Calculated properties

CaYCo2Al (Imm2) | DFT-HSE06 (remark: doubtful: it relaxed to a cell whose proportions differ from the given one's by over 8%) | D(E) averaged from about 0.2 eV below to about 0.2 eV above EF: 0.470 states/eV per atom | polycrystalline shear modulus in the Voigt-Reuss-Hill approximation: 32.50 GPa | VRH Young's modulus: 85.78 GPa | Hill-averaged Poisson ratio: 0.320 | longitudinal sound speed in the polycrystalline material: 4.997 km s⁻¹ | transverse sound velocity vt of the polycrystalline aggregate: 2.573 km s⁻¹